## Co (P63/mmc), interstitial Co atom at a basal edge dislocation with b = 1/3⟨11-20⟩, Burgers vector 1/3⟨11-20⟩, line along ⟨1-100⟩, glide plane (0001), one defect per 8.7 Å of line
RPBE results
distance of the lowest-energy site from the dislocation core centre: 1.7 angstrom
Voronoi excess volume of its most favourable core site before segregation: 3.9 %

## Nb (Im-3m), niobium interstitial at a screw dislocation with Burgers vector b = 1/2⟨111⟩, Burgers vector 1/2⟨111⟩, line along ⟨111⟩, one defect per 8.5 Å of line
PBEsol results
distance of the lowest-energy site from the dislocation core centre: 1.3 angstrom
Voronoi excess volume of its most favourable core site before segregation: 2.2 %